Calculated properties

We ran SevenNet-l3i5 (machine-learned potential) on SrPb2SnTe4 in P2/m, No. 10 (at the lattice parameters of CaPb2SnTe4) and found that its lowest zone-center optical phonon frequency (negative if imaginary) is 18.23 cm-1.
We ran SevenNet-0 (machine-learned potential) on AgCu3Al2 in Cmmm and found that its lowest zone-center optical phonon frequency (negative if imaginary) is 88.77 cm-1.